Calculated properties

| Compound | Symmetry | Case | Method | Remark | Result |
|---|---|---|---|---|---|
| isolated Au atom on defective free-standing ML 1H-MoSe$_2$ (one V_Se, upper Se sublayer) | - | binding site reached from above, in-plane periodic sheet, 80 atoms per cell excluding the adatom | HSE06+rVV10 on r2SCAN+rVV10 geometries | - | HOMO energy relative to the vacuum level on the atom's side -5.06 eV; LUMO energy referenced to vacuum at the atom-bearing face -4.27 eV |
| monoclinic Ga$_2$O$_3$ | - | C$_{\mathrm{O}}$-V$_{\mathrm{O}}$ pair, charge +2, on the O site with 4 Ga at 1.87 to 2.08 Å and the O site with 3 Ga at 1.84 to 1.94 Å, atom: C with 1 O at 1.57 Å and 3 Ga at 1.94 to 2.00 Å, part of the defect | HSE06 ΔSCF on r2SCAN geometries | such values missed their lab check | ΔE$_B$(C 1s) relative to C_i (q = +4) -7.76 eV |
| an isolated pair of neutral Ge and Cd atoms | - | lowest electronic state found, head-on collision, by centre-of-mass energy | scalar-relativistic Hartree-Fock | not checked against measurements | classical turning point at 1 eV 2.176 angstrom; classical turning point at 3 eV 1.963 angstrom; classical turning point at 10 eV 1.675 angstrom; classical turning point at 30 eV 1.401 angstrom; classical turning point at 100 eV 1.124 angstrom; classical turning point at 300 eV 0.889 angstrom |
| amorphous InGaZnO$_4$ with a low mass density of 4.75 g cm⁻³ | - | O atom (bonded to 2 In and 2 Zn; 2.80 Å from the defect) at an O vacancy holding two H (charge 0; as two H on metals; the missing O was bonded to 2 In, 1 Ga and 1 Zn; nearest metals In at 2.0 Å, Ga at 2.3 Å, In at 2.5 Å, Zn at 2.5 Å and Zn at 3.4 Å) | DFT (r2SCAN) | such values missed their lab check; a learned potential made the glass; the sign means little, as η is near 1 | C_Q(¹⁷O) -1.99 MHz; asymmetry parameter of the nuclear quadrupole interaction 0.96 |
| a-SiBCN containing 8 at.% H (Si$_{28}$B$_{24}$N$_{54}$C$_8$H$_{10}$ cell) | - | reaction B-N + NH3 → B-NH2 + H-N of one molecule with one B-N bond, at one 1.45 Å bond picked as typical, with the attacked B bonded to 2 N and 1 C, and the leaving N to 1 B and 2 Si at angles of 104° and 116° to the bond, in the product | r2SCAN+rVV10 | the glass is a bond-switching model; other bonds change too; the attacked bond doesn't fully break | distance of the departing nitrogen atom from the attacked boron atom 1.61 angstrom; B–N_mol distance at the attacked B 1.61 angstrom; distance between the N of the molecule and the transferred H 3.33 angstrom; d(N_leaving–H_transferred) 1.03 angstrom |
| Ce-doped tetragonal Hf$_{0.5}$Zr$_{0.5}$O$_2$ (P42/nmc) with 6.25% of the cation sites substituted | - | in-plane lattice fixed to the polar phase's (001) plane at 0% biaxial strain, most stable orientation of this phase, one Hf$_{15}$Zr$_{15}$Ce$_2$O$_{64}$ special quasirandom structure | r2SCAN+rVV10 | - | effective number of nearest neighbors of Ce 7.5; average length of bonds to Ce 2.292 angstrom; effective number of nearest neighbors of Hf 6.3; average length of bonds to Hf 2.134 angstrom; effective number of nearest neighbors of Zr 6.5; average length of bonds to Zr 2.150 angstrom |
| reaction Ru(C2H5)Cp(CO)2(g) → Ru(s) + 11/2 C(s) + CO2(g) + 5/2 CH4(g) | - | - | rev-vdW-DF2 | this method missed its lab check, putting depositions too far uphill | electronic energy change of the reaction, ΔE -3.80 eV; free energy change of the reaction at 200 °C, 1 bar of each gas -5.16 eV; free energy change of the reaction at 300 °C, 1 bar of each gas -5.42 eV; free energy change of the reaction at 400 °C, 1 bar of each gas -5.66 eV |
| Mo adatom on pseudomorphic 2 ML Au/Ru(0001) | - | - | r2SCAN+rVV10 | the added element's arrangement is assumed | shortest distance to an Au atom at the transition state of the lowest-barrier hop 2.77 angstrom; h$_{TS}$ of the easiest hop (zero at the clean surface's outermost atom) 2.14 angstrom; atoms-in-molecules (AIM) charge at the saddle point of the minimum-barrier hop 0.72 e; absolute Hirshfeld spin moment of the adatom at the saddle point of the easiest hop 4.23 μ_B |
| adsorbed Co(CO)$_3$(NO) on Si-terminated CoSi$_2$(111) carrying 2.7 pre-adsorbed Co per nm² | - | surface cell area 1.12 nm² | optB88-vdW//rev-vdW-DF2 | the same calculation in rev-vdW-DF2 missed its lab check on clean surfaces; an adsorbed state may be short-lived; it may split as it lands; it binds differently on the clean surface | adsorption energy difference from the bare surface (positive if weaker) -1.45 eV |
| amorphous In-Ga-Zn oxide (In:Ga:Zn = 1:1:4) | - | Zn atom (neighbours O at 1.98, 2.08, 2.09 and 2.16 Å; nearest metal Zn at 2.75 Å; 1.79 Å from the defect) at an O vacancy (charge +1; the missing O was bonded to 2 Ga and 1 Zn; nearest metals Ga at 1.6 Å, Zn at 1.8 Å, Ga at 2.0 Å, Ga at 3.3 Å and Ga at 3.4 Å) | DFT (r2SCAN) | not checked against measurements; a learned potential made the glass; it may ionize in a larger cell; the isotropic part lacks core polarization; this form is never the stable one in HSE06 | ⁶⁷Zn isotropic hf coupling 86.0 MHz; ⁶⁷Zn hyperfine principal value (smallest in magnitude) 79.0 MHz; intermediate-magnitude principal value of the ⁶⁷Zn hyperfine tensor 84.0 MHz; zinc-67 principal hyperfine parameter A of largest magnitude 94.0 MHz |
| ruthenium at the [1$\bar{1}$0] tilt Σ11 (113) symmetric coincidence-site-lattice grain boundary in FCC Ir | - | substituted for Ir where the boundary is most open, one solute atom per 0.86 nm² of grain boundary | DFT (r2SCAN) | this method missed its lab check | E$_{seg}$ vs. substitutional solute in bulk Ir (E$_{seg}$ < 0: segregation favored) 0.06 eV |
| isolated C⁰–Re⁰ atom pair | - | interaction energy as a fraction of the bare internuclear repulsion, lowest state identified | scalar-relativistic r2SCAN | not checked against measurements | screening function of the repulsive pair potential at 0.5 Å 0.0527; screening function of the repulsive pair potential at 0.6 Å 0.0350; screening function of the repulsive pair potential at 0.7 Å 0.0232 |
| the gas-phase reaction MoH2Cp2 + Si(O)(OSiH3)2 → MoH(OSiH(OSiH3)2)Cp2 | - | second reactant: a molecular model of a silanone, which is an Si=O; surface modeled: silica | transition-state theory with Eckart tunneling on ωB97M-V//ωB97X-D3(BJ) | not checked against measurements; overstated, as the saddle lies below the reactants | log10 per-collision reaction probability (HPL, 100 °C) -2.6; log10 per-collision reaction probability (HPL, 200 °C) -3.5; log10 per-collision reaction probability (HPL, 300 °C) -4.0; log10 per-collision reaction probability (HPL, 400 °C) -4.4 |
| a-InGaO (In:Ga = 3:1) | - | Ga atom (neighbours O at 1.81, 1.82, 1.83 and 1.93 Å; nearest metal Ga at 3.05 Å; 2.53 Å from the defect) at interstitial H (charge +1; as a hydroxyl; nearest metals Ga at 2.5 Å, In at 2.7 Å, Ga at 2.9 Å, Ga at 3.2 Å and In at 3.2 Å) | LAK ΔSCF on r2SCAN geometries | not checked against measurements; a learned potential made the glass; without the cell's charged background, about 0.2 eV higher per unit of positive charge | ΔE$_B$(Ga 2p) with respect to the pristine-film Ga average 0.22 eV |
| TiN(100) (clean surface) | - | reaction MoCl5 → MoCl4* + Cl* at a full inhibitor layer of butyltrihydroxysilane (bound by Si(nBu)(OH)3 → SiC4H11O3* + ½ H2; 5.6 per nm²), lateral cell area 1.78 nm², under 10 Pa of gas | transition-state theory on optB88-vdW//r2SCAN+rVV10 | not checked against measurements; a surface atom is drawn up, over an unknown barrier; from a constrained structure, not a true saddle; its electronic state is in doubt; the adsorbed precursor is ionized, so this holds only at about one per cell; with estimated vibrations | Arrhenius parameter E$_a$ for the rate constant from the adsorbed state at 400 °C 5.47 eV; log10 of the rate constant from the adsorbed state in s⁻¹ at 400 °C -30.1 |
| dried amorphous SiO2, with strained, exposed Si and 1.4 free OH per nm² | - | C atom (bonded to 2 H and 2 C) of intact adsorbed EtCOOH, coverage 0.69 per nm² | PBEsol ΔSCF on r2SCAN+rVV10 geometries | its lab check passed, but had no case like this; one small patch, and a learned potential made the glass; the surface is metastable, as it has a lower form; at best metastable, as a reacted form is lower | C 1s XPS peak position on a binding-energy scale zeroed at the adsorbate-free surface's vacuum level and calibrated with one measured line 292.00 eV |
| NH3 adsorbed on diamond(111), with one H on each top C atom | - | coverage 1.14 per nm², intact | RPBE-D3//r2SCAN+rVV10 | not checked against measurements | E$_{ad}$ (negative values indicate attraction to the surface) -0.14 eV |
| the gas-phase dissociation Co(CO)⁺ → Co + CO⁺ | - | - | ωB97M-V//ωB97X-D3(BJ) | not checked against measurements | energy change on dissociation at 0 K 8.60 eV |
| HfAl | Cmcm | Al$_{\mathrm{i}}$ defect | RPBE | not checked against measurements | effective defect formation energy in the stoichiometric compound at 300 °C 3.05 eV |
| reaction Mo((CH3)3CN)2(N(CH3)2)* → Mo((CH3)3CN)(N(CH3)2)* + (CH3)3CN* on Mo(321) | - | - | optB88-vdW//rev-vdW-DF2 | this method puts whole depositions too far uphill; a ligand is bound by another atom than usual | ΔE$_{rxn}$ (species adsorbed separately) -0.75 eV |
| Al | Fm$\bar{3}$m | tensile loading in the [100] direction, uniaxial stress state | DFT (r2SCAN) | past the first instability in r2SCAN | shortest interatomic distance d(Al–Al) at the highest stress for pairs that were neighbours before straining 2.7 angstrom; maximum Al-Al distance at maximum stress among pairs that are neighbors at zero strain 3.22 angstrom |
| layered hexagonal (held flat) Al0.67Sc0.33N with compensating vacancies on 4.17% of the cation sites and compensating vacancies on 4.17% of the N sites | - | stress-free, one quasi-random Al30Sc16N46 cell | r2SCAN+rVV10 | - | a-axis lattice parameter 3.439 angstrom; lattice constant c 4.275 angstrom |
| β-Si$_3$N$_4$(0001) precovered with 6.0 F/nm² and 6.0 NH/nm², with 2.0 N/nm² each then replaced by 3 F | - | 1.50 nm² surface cell | r2SCAN+rVV10 | a rebuilt layer, which a real surface needn't reach; from a provisional projection | initial mean ICOHP of intact Si–N backbonds, surface Si later bonded to 1 added F -8.06 eV; average Si-N back-bond ICOHP after surface modification (unbroken bonds, surface Si with 1 added F) -8.35 eV |
| Pd2Be | I4/mmm | r2SCAN structure | DFT (r2SCAN) | - | ballistic conductance per unit area across the (001) plane 0.756 ×10¹⁵ S/m²; ballistic conductance per unit area across the (100) plane 0.853 ×10¹⁵ S/m²; ballistic conductance per unit area across the (110) plane 0.849 ×10¹⁵ S/m²; ballistic conductance per unit area across the (101) plane 0.830 ×10¹⁵ S/m²; ballistic conductance per unit area across the (111) plane 0.852 ×10¹⁵ S/m² |
| carbon dangling bond (C on a top-layer Si site, with three C neighbors) near the interface between SiO$_2$ and the polar faces of 4H-SiC (model 4) | - | 0.9 Å into the 4H-SiC from interface 1, the Si face, (0001), of 4H-SiC against SiO2, total charge 0, reaction: C-H → bare C + H in a nearby bond | HISS + transition-state theory with a kT/h prefactor | one path at one site in one model; the products have a lower arrangement; the same calculation in HSE06 missed its lab check | log10 of the ZPE-corrected reverse rate constant in s⁻¹ at 125 °C 0.4; log10 of the ZPE-corrected reverse rate constant in s⁻¹ at 400 °C 5.7 |
| amorphous oxide with a metal composition of In:Ga:Zn = 1:3:6 | - | O atom (bonded to 1 In, 1 Ga and 2 Zn; 3.62 Å from the defect) at an O vacancy holding one H (charge -1; as H on metal; the missing O was bonded to 2 Ga and 1 Zn; nearest metals Ga at 1.8 Å, Zn at 2.0 Å, Ga at 2.4 Å, Zn at 2.5 Å and Zn at 3.1 Å) | DFT (r2SCAN) | such values missed their lab check; a learned potential made the glass; it may ionize in a larger cell; metals trap two of the electrons, and in HSE06 such forms are almost never as stable as charge +1 | C_Q(¹⁷O) -2.84 MHz; asymmetry parameter of the nuclear quadrupole interaction 0.81 |
| gas-phase reaction RuF6 + H2 → RuHF5 + HF | - | - | CCSD(T)//PBE0-D3(BJ) | not checked against measurements; a species has a lower, rearranged form | 298 K reaction enthalpy -70.3 kJ mol⁻¹ |
| gas-phase dissociation W(vinyl)Cl5⁺ (rearranged) → W(vinyl)Cl4⁺ + Cl | - | - | ωB97M-V//ωB97X-D3(BJ) | not checked against measurements | energy change on dissociation at 0 K 2.78 eV |
| SiClI$_2$ → SiClI + I (gas phase) | - | - | B2GP-PLYP-D3(BJ)//ωB97X-D3(BJ) | not checked against measurements | energy required to break the bond at T = 0 K 1.55 eV |
| wurtzite-structure GaN containing 12.5 at.% zinc and 12.5 at.% zirconium relative to total cations | - | σ = 0, Ga$_{36}$Zn$_6$Zr$_6$N$_{48}$ SQS (one configuration), homogeneous P reversal, wurtzite → h-BN-like → inverted wurtzite | r2SCAN+rVV10 | this method missed its lab check; real films switch at far lower fields | E$_c$,int from the path's maximum slope, forward direction 25.9 MV/cm; intrinsic coercive field from the maximum slope of the switching path, backward 27.1 MV/cm |
| HfO$_2$ | Pca2$_1$ | Ca$_{\mathrm{Hf}}$ defect | hybrid DFT (HSE06) | the host's gap may be too narrow | charge-state transition level (0/2-) referenced to the VBM 1.10 eV; charge-state transition level (0/2-) under the CBM 4.97 eV |
| cleavage of the Si–N bond of the silicon nitride cluster model Si(NH$_2$)(OH)$_2$-NH$_2$ by HF in aqueous solution | - | 1 M etchant, 3 more waters treated explicitly, associative channel | ωB97M-V/SMD//B3LYP-D4 | this method missed its lab check | reactant complex (RC) electronic energy relative to infinitely separated reactants -70.8 kJ mol⁻¹; electronic energy of the first saddle point (Si–F bond formation) measured from the separated reactants -47.9 kJ mol⁻¹; electronic energy of the intermediate adduct with respect to the isolated reactants -121.5 kJ mol⁻¹; electronic energy of the silicon–nitrogen bond cleavage transition state (TS2) referenced to the infinitely separated reactants -82.3 kJ mol⁻¹; electronic energy change from the isolated reactants to the product complex -161.6 kJ mol⁻¹ |